When the reaction [C4H12NSi]* + Ru(acac)2(CO)2 → [C4H12NSi]Ru(acac)2(CO)* + CO (Ru(acac)2(CO)2 = bis(acetylacetonato)dicarbonylruthenium) at a full inhibitor layer of bis(dimethylamino)dimethylsilane (bound by SiMe2(NMe2)2 + H* → SiC4H12N* + C2H7N; 2.1 per nm²), less one molecule per cell, on amorphous SiO2 with 4.1 OH per nm² (1.45 nm² cell, gas at 10 Pa) is calculated with transition-state theory on HSE06-D3(BJ)//r2SCAN+rVV10 (remark: not checked against measurements; one patch of a glass that a learned potential made; the reference layer relaxed to a lower form; the slab has a lower form; with estimated vibrations), the base-10 logarithm of the per-site net rate in s⁻¹ at 150 °C, assuming no competing reactions is -19.1, the base-10 logarithm of the per-site net rate in s⁻¹ at 250 °C, assuming no competing reactions is -16.0 and the base-10 logarithm of the per-site net rate in s⁻¹ at 350 °C, assuming no competing reactions is -14.0.
We ran transition-state theory on r2SCAN+rVV10 on the reaction Ru(dmbd)(CO)3 → Ru(dmbd)(CO)2* + CO* (Ru(dmbd)(CO)3 = tricarbonyl(2,3-dimethylbutadiene)ruthenium) at a full inhibitor layer of butanal (bound by butanal → C4H7O* + ½ H2; 3.8 per nm²) on clean (0001) facet of Ru (1.57 nm² periodic slab, gas held at 10 Pa) (remark: not checked against measurements; an unconfirmed saddle; the inhibitors move aside, over an unknown barrier; the product can fall back, so it assumes a further step that takes 1 s; the top may be a constrained point on the way into the layer; with estimated vibrations) and found that its base-10 logarithm of the per-site net rate in s⁻¹ at 150 °C, assuming no competing reactions is -11.2, its base-10 logarithm of the per-site net rate in s⁻¹ at 250 °C, assuming no competing reactions is -9.6 and its base-10 logarithm of the per-site net rate in s⁻¹ at 350 °C, assuming no competing reactions is -9.1.